Computed values

With HSE06, we obtain for the Pd_Si defect in a-Si42.86N57.14 (remark: this method failed its lab check in oxides; a learned potential made the glass) a std. dev. of the 0/-1 charge transition level (above VBM, over sites) of 0.65 eV, a std. dev. of the -1/-2 charge transition level (above VBM, over sites) of 0.66 eV, a std. dev. of the -2/-3 charge transition level (above VBM, over sites) of 0.62 eV, a std. dev. of the 0/-2 charge transition level (above VBM, over sites) of 0.46 eV and a std. dev. of the -1/-3 charge transition level (above VBM, over sites) of 0.50 eV.